Computed values

compound & space group & case & functional & remark & work function [eV] & measured \\
\hline
TiTaSiGe & Cm & (010) facet, 7.1 Å thick & PBE & - & 4.24 & - \\
Pb$_{3}$Si$_{5}$ & R3m & (11-20) facet, 10.7 Å thick & LDA & - & 4.66 & - \\
FeNiB$_{2}$ & Amm2 & (010) facet, 5.8 Å thick & PBE & - & 4.67 & - \\
CrMnTe2 & R3m & (11-20) surface, 8.9 Å film & PBEsol & - & 4.81 & - \\
Ta2N & I41/amd & (110) surface, 7.7 Å film & LDA & - & 3.44 & - \\
Zn$_{2}$PBr & R3m & ultrathin sheet, 2-layer stack & LDA & doubtful & 4.33 & - \\
GaAs & R-3m & (0001) facet, 20.0 Å thick & r2SCAN & - & 4.40 & GaAs (F-43m): work function 4.8 eV \\
Zr$_{2}$PtZn & P4mm & (110) facet, 7.1 Å thick & PBEsol & - & 4.10 & - \\
Co$_{2}$ZrSi$_{2}$ & I4/mmm & (100) facet, 3.7 Å thick & rev-vdW-DF2 & - & 4.80 & - \\
ordered Ba$_{0.5}$Sr$_{0.5}$Si$_{2}$ & I-4m2 & (100) facet, 9.0 Å thick & PBE+D3(BJ) & - & 2.94 & - \\
TaP$_{2}$ & C2/m & (100) facet, 3.9 Å thick & PBEsol & - & 4.24 & - \\
WGeSi & C2/m & (100) facet, 8.0 Å thick & r2SCAN & - & 4.60 & - \\
Hf$_{2}$TaNbSe$_{8}$ & - & ultrathin sheet & MS2 & - & 5.05 & - \\
Li2F & P-3m1 & (11-20) surface, 4.3 Å film & PBE & - & 2.63 & - \\
BaFe$_{2}$PAs & I4mm & (100) facet, 3.8 Å thick & PBEsol & doubtful & 4.33 & - \\
LaTe$_{3}$ & - & bromine substituting for tellurium ($\mathrm{Br_{Te}}$) (4-fold site) in a sheet, 1 of 24 replaced & PBEsol & - & 5.48 & - \\